formula; symmetry; system; method; remark; result
CFN; I4mm; at 4 GPa; r²SCAN+D3(BJ); without LO-TO splitting; ω_max(Γ) 2375 cm^-1
Li2GeCl4; I4/mmm, No. 139; -; SCAN; doubtful: it includes the strain energy of another functional's geometry; formation energy from the elements -1.34 eV atom⁻¹
RhIrMn3Se8; Cm, No. 8; pressure: 2 GPa; OFR2; not the ground state; "DOS near EF (about ±0.4 eV) 0.476 states/eV per atom; spin polarisation of the electronic states near the Fermi level 19.54 %; largest on-site spin moment 3.898 Bohr magnetons"
CuLu3O6; P-1, No. 2; -; r2SCAN; doubtful; hole effective mass (harmonic mean over directions) 1.306 m0
CsRbO2; C2/c; -; sX-LDA; -; computed min. direct gap 3.113 eV
TaFe2B4; Immm; -; PBEsol; -; average volume per atom 8.4 Å³ per atom
PS3F; Pc, No. 7; -; PBEsol+D3(BJ); -; computed min. direct gap 2.249 eV
C5H13Cl3N2Mg; P21, No. 4; -; SevenNet-0+D3(BJ) (machine-learned potential); -; formation energy from the elements -0.54 eV atom⁻¹